Simulation summary

reduced-density amorphous InGaZnO₄ (ρ = 5.53 g cm⁻³), O atom (bonded to 1 Ga and 2 Zn; to 1 Ga and 3 Zn without the defect; 3.57 Å from the defect) at an O vacancy (charge 0; the missing O was bonded to 1 Ga and 3 Zn; nearest metals Zn at 1.7 Å, Ga at 1.8 Å, Zn at 2.2 Å, Zn at 3.3 Å and Zn at 3.5 Å)
functional: HSE06 on r2SCAN geometries
remark: such values missed their lab check; a learned potential made the glass
¹⁷O quadrupolar coupling constant C_Q: -3.43 MHz